crystal & space group & method & ΔH$_f$ [eV atom⁻¹] \\
\hline
ordered Al$_{0.5}$Ga$_{0.5}$Se & Cm & HSE06+D3(BJ) & -0.74 \\